DFT results

CaSn2S3 (space group P-3m1) by DFT-LDA -> lowest optical phonon at the zone centre (negative if imaginary) 60.75 cm⁻¹
SrMnCl4 (space group P2/m), up-up-down spin configuration by PBEsol+SOC -> magnetic moment 0.28 μB/atom
Pd7Al (space group I4/mmm), biaxially strained by -0.8% in the (001) plane by DFT (PBEsol) -> volume 14.3 Å³/atom
Ba3SiF2 (space group Immm) by PET-MAD-S 1.6 (machine-learned potential) -> formation energy -2.07 eV/atom
InAl5P2Sb4 (space group Cm) by WC (remark: doubtful: it includes the strain energy of another functional's geometry) -> formation energy -0.20 eV/atom
lithium gallium nitride (space group Ia-3), biaxially strained by -1% in the (110) plane by r2SCAN+D3(BJ) -> hole mass (harmonic mean over directions) 0.719 m_e
Sc4ZrZn5 (space group P4/mmm) by r2SCAN meta-GGA -> formation energy -0.40 eV/atom
Sr2LaRuO6 (space group P4/mmm), constrained to the Sr2ScRuO6 lattice by DFT (PBEsol) -> density of states within about 0.2 eV of the Fermi level 0.658 states/eV per atom
YAlGeO5 (space group Pbam) by r2SCAN meta-GGA (remark: doubtful) -> hole mass (harmonic mean over directions) 1.777 m_e
FeNi3 (space group I4/mmm) by r2SCAN meta-GGA -> bulk modulus 209 GPa
LaNiCd (space group P-62m) by r2SCAN meta-GGA -> volume 22.0 Å³/atom
TaNi2Al2Ge (space group I4/mmm) by DFT-LDA (remark: doubtful: it includes the strain energy of another functional's geometry) -> formation energy -0.44 eV/atom
C44H34N2O6 (space group P-1) by HSE06+D3(BJ) -> calculated band gap 1.45 eV
PbHg2STe2 (space group Imm2) by DFT (PBEsol) -> formation energy -0.13 eV/atom
CaMg3La2Ni4 (space group C222) by HSE06 hybrid DFT (remark: doubtful: it includes the strain energy of another functional's geometry) -> formation energy -0.13 eV/atom
Cr4AgZnO8 (space group F-43m) by DFT (PBEsol) (remark: doubtful: two programs disagree under PBEsol) -> largest spin moment on one atom 2.376 μB